| crystal | system | functional | remark | result |
|---|---|---|---|---|
| α-AlF3(01-12) with one added AlF3 unit | ligand transfer F* + Sn(acac)2 → acac* + SnF(acac), which hands acac to the added Al atom (originally bonded to 5 F), 1.92 nm² cell | RPBE//r2SCAN+rVV10 | not checked against measurements; the product has a lower form | ΔE$_r$ from the lowest-energy bound state found to the separated products 0.20 eV |
| cleavage of the N,N'-dimethylacetamidinate ligand from CoO(Me-amd) adsorbed on Co(0001) (both fragments remaining adsorbed) | Me-amd: N,N'-dimethylacetamidinate | optB88-vdW//rev-vdW-DF2 | this method puts whole depositions too far uphill | energy of reaction with all species adsorbed separately 0.47 eV |
| reaction Al(CH3CH(CH2)CH3)2(Cp)* → Al(CH3CH(CH2)CH3)(Cp)* + CH3CH(CH2)CH3* on Al-terminated D023-ZrAl3(110) | - | optB88-vdW//rev-vdW-DF2 | this method puts whole depositions too far uphill | energy of reaction with all species adsorbed separately -0.43 eV |
| the reaction H2O* → OH* + H* on Ru(0001) precovered with 9.8 CO per nm² | 1.02 nm² cell | r2SCAN+rVV10//rev-vdW-DF2 | not checked against measurements | energy of reaction with all species adsorbed separately -0.04 eV |
| reaction HI* → H* + I* on Al/Cu-terminated η2-CuAl(001) (axes b < c < a) | - | r2SCAN+rVV10//rev-vdW-DF2 | not checked against measurements | energy of reaction with all species adsorbed separately -1.77 eV |
| clean (2×2)-reconstructed InN(0001) with indium adatoms | reaction NH3(g) → NH2* + H* (dissociative adsorption; NH2 goes to the In rest atom and H to the In adatom) at an adatom and the nearest rest atom (bare In and bare In), surface cell area 1.30 nm² | RPBE//r2SCAN+rVV10 | not checked against measurements; its electronic state is in doubt; the path was followed in a higher electronic state | ΔE$_{rxn}$ from the separated reactants to the product -0.79 eV |
| AlH(CH$_3$)$_2$* → AlH(CH$_3$)* + CH$_3$* on Al-terminated RuAl(100) with 1.9 PF$_3$ nm⁻² preadsorbed | 1.07 nm² surface supercell | rev-vdW-DF2 | this method puts whole depositions too far uphill; it may split as it lands | energy of reaction with all species adsorbed separately 0.47 eV |
| amorphous silicon oxycarbide with 9% C and no H (modelled as Si42C10O64) | reaction Si-C + HCl → Si-Cl + H-C of one molecule with one Si-C bond, at one 1.89 Å bond picked as typical, with the attacked Si bonded to 2 O and 2 C, and the leaving C to 4 Si at angles of 84°, 103° and 112° to the bond | PBE0-D3(BJ) on r2SCAN+rVV10 geometries | the same calculation in r2SCAN+rVV10 missed its lab check on reaction energies; the glass is a bond-switching model; other bonds change too | ΔE$_r$ with respect to the isolated gas molecule and the empty glass host (exothermic if < 0) 1.84 eV |
| reaction H2* + Cl* → HCl* + H* on Si-terminated IrSi(011) (axes b < a < c) precovered with 8.9 Cl per nm² | 1.57 nm² surface supercell | r2SCAN+rVV10//rev-vdW-DF2 | not checked against measurements | energy of reaction with all species adsorbed separately -0.36 eV |
| cyclo[CH$_2$CH$_2$CH$_2$CH$_2$CH$_2$]* -> cyclo[CH$_2$CH$_2$CH$_2$CH$_2$CH]* + H* on Al-terminated NiAl(100) | - | rev-vdW-DF2 | not checked against measurements | energy of reaction with all species adsorbed separately -0.62 eV |
| surface reaction cyclo[CCCH$_2$CH$_2$CCCH$_2$CH$_2$](ads) → cyclo[CCCH$_2$CH$_2$CCCH$_2$CH](ads) + H(ads) on Ir(100) | - | r2SCAN+rVV10//rev-vdW-DF2 | not checked against measurements | energy of reaction with all species adsorbed separately -0.30 eV |
| SiH$_3$Cl* → SiH$_3$* + Cl* step on Si-terminated Mo$_3$Si(110) at a PF$_3$ precoverage of 3.7 nm⁻² | 1.35 nm² surface supercell | RPBE//rev-vdW-DF2 | not checked against measurements; the layer rearranges into a higher form than its reference, and a lower one may exist | energy of reaction with all species adsorbed separately 0.05 eV |
| (100) facet of HfF$_4$ | ligand transfer F* + TiCl4 → Cl* + TiFCl3, which hands Cl to a top Hf atom (originally bonded to 6 F; already with 2 Cl in place of as many F), surface unit cell of 1.52 nm² | rev-vdW-DF2//r2SCAN+rVV10 | not checked against measurements; other bonds change too | overall reaction energy, separated reactants to separated products 0.68 eV; ΔE from separated reactants to adsorbed products, prior to desorption -0.17 eV; desorption energy of the gaseous reaction product 0.86 eV |
| clean (110) surface of GaP | etch step (*P)2(*PBr)GaBr → the surface without it + GaBr(g) (GaBr leaving; once the site has reacted with 1 Br2), surface unit cell of 1.25 nm² | rev-vdW-DF2//r2SCAN+rVV10 | not checked against measurements | overall reaction energy to the desorbed products 2.39 eV; desorption energy of the gaseous reaction product 1.03 eV |
| Rh(cyclo[C(CH$_2$)CHCHCHCH])(chd)* → Rh(chd)* + cyclo[C(CH$_2$)CHCHCHCH]* on Rh(100) | chd: 1,3-cyclohexadiene | rev-vdW-DF2 | this method puts whole depositions too far uphill; an adsorbate's ring lies on the surface, and has nearly left its metal | energy of reaction with all species adsorbed separately -0.13 eV |
| I atom transfer from adsorbed SiClI$_3$ to the Si-terminated Mo$_5$Si$_3$(110) surface, leaving SiClI$_2$* | - | rev-vdW-DF2 | not checked against measurements | energy of reaction with all species adsorbed separately -0.54 eV |
| elementary step SiH$_3$CH$_3$* → CH$_3$* + SiH$_3$* over the Si termination of TaSi$_2$(10$\bar{1}$2) in the presence of preadsorbed bromine (7.9 atoms/nm²) | 1.53 nm² surface supercell | r2SCAN+rVV10//rev-vdW-DF2 | not checked against measurements; the surface itself rearranges; an adsorbed state may be short-lived; the layer has a lower arrangement that the search missed; may include a further rebuilding of the surface | energy of reaction with all species adsorbed separately 1.78 eV |
| CH$_2$CCHC* → CHCCHC* + H* on Si-terminated HfSi(210) (b < c < a) | - | optB88-vdW//rev-vdW-DF2 | not checked against measurements | energy of reaction with all species adsorbed separately 0.68 eV |
| CH$_2$CHCH$_2$* + O* → CH$_2$CHCH* + OH* on Pt(111) | - | rev-vdW-DF2 | not checked against measurements | energy of reaction with all species adsorbed separately 0.16 eV |
| reaction Hacac* → acac* + H* on Ni/Si-terminated NiSi(010) (axes b < a < c) | Hacac: acetylacetone (enol), acac: acetylacetonate | rev-vdW-DF2 | not checked against measurements | energy of reaction with all species adsorbed separately -0.96 eV |
| a-SiO$_2$ (4.1 OH/nm²) | reaction O-H* + O-P(NMe2)2* → (O)2P(NMe2)* + HNMe2 (later ligand exchange; following O-H* + P(NMe2)3 → O-P(NMe2)2* + HNMe2; the grafted P is bonded to one O of the surface), 1.45 nm² surface cell | r2SCAN+rVV10 | not checked against measurements; one patch of a glass that a learned potential made | reaction energy ΔE with the products at infinite separation 0.47 eV; energy of reaction to the adsorbed products, without desorption -0.40 eV; ΔE for desorption of the volatile product 0.88 eV |
| Br-terminated Si(100)-(2×1), one Br per dimer atom | etch step (*Si)2SiBr2 + H(g) → (*Si)SiHBr2 + *Si• (H• breaking the Si-Si back bond; once the site has reacted with 1 Br2), surface unit cell of 1.18 nm² | r2SCAN+rVV10 | not checked against measurements; includes the strain of a crowded layer; one ligand starts as a bridge to another atom; other bonds change too | reaction energy ΔE = E(product) − E(separated reactants), most favorable site found -2.34 eV |
| reaction Si(CH3)2(N(CH3)2)* → Si(CH3)(N(CH3)2)* + CH3* on W(110) | - | r2SCAN+rVV10//rev-vdW-DF2 | not checked against measurements | energy of reaction with all species adsorbed separately -0.68 eV |
| formation of N(CH$_3$)$_2$* and SiBr* from SiBrN(CH$_3$)$_2$* on (021)-oriented C49-TiSi$_2$ with silicon termination (axis convention a < c < b) | - | r2SCAN+rVV10//rev-vdW-DF2 | not checked against measurements | energy of reaction with all species adsorbed separately -0.45 eV |